| compound | space group | case | functional | computed band gap [eV] |
|---|---|---|---|---|
| Ga$_2$MgSe$_3$Te | C2 | - | SCAN0 | 3.19 |
| Sr2NH | Fd-3m | on the lattice of Sr2NF | vdW-DF-cx | 1.72 |
| Mo$_3$W$_4$ | R-3m | - | r²SCAN | 0.00 |
| Cl$_4$HNa$_5$ | I4/mmm | - | r²SCAN | 4.41 |